Calculated properties

B2 Mg1 O6 Sr2 (#12)
functional: r2SCAN meta-GGA
me*: 0.69 m₀

PbVWO6 (C2)
functional: r2SCAN+U
NV (300 K): 1.2e+20 cm⁻³
VB1–VB2 splitting in the spin channel of the VBM: 1.09 eV
energy spacing ΔE between the α- and β-spin valence-band tops: 0.28 eV

Ga1 Tm1 Zn1 (#194)
functional: r2SCAN meta-GGA
abs(CQ) for Ga: 18.7 MHz
highest Ga NQR frequency: 9.34 MHz

Na4Ag2BiAs (Amm2)
functional: HSE06 hybrid DFT
calculated energy gap: 1.03 eV

Ga1 Si2 Sr6 (#71)
functional: r2SCAN meta-GGA
orbital-resolved DOS at EF for Sr 4d (eV⁻¹ per Sr atom): 0.52
orbital-resolved DOS at EF for Ga 4s (eV⁻¹ per Ga atom): 0.021
orbital-resolved DOS at EF for Ga 4p (eV⁻¹ per Ga atom): 0.84
orbital-resolved DOS at EF for Si 3p (eV⁻¹ per Si atom): 0.69

C6H12N2S2 (#14)
functional: r2SCAN+rVV10 shifted to the HSE06 gap
n∞: 1.77
ion-clamped dielectric constant: 3.14
real refractive index (589 nm): 1.80
long-wavelength birefringence: 0.117
refractive-index anisotropy at 589 nm: 0.129
Abbe no.: 40

Ga1 La12 Ni5 (#71)
functional: r2SCAN meta-GGA
volume per atom: 28.4 Å³/atom

Ti6PtBi2 (P-62m)
functional: r2SCAN meta-GGA
orbital-resolved DOS at EF for Ti 3d (eV⁻¹ per Ti atom): 0.85
orbital-resolved DOS at EF for Pt 5d (eV⁻¹ per Pt atom): 0.14
orbital-resolved DOS at EF for Bi 6s (eV⁻¹ per Bi atom): 0.004
orbital-resolved DOS at EF for Bi 6p (eV⁻¹ per Bi atom): 0.048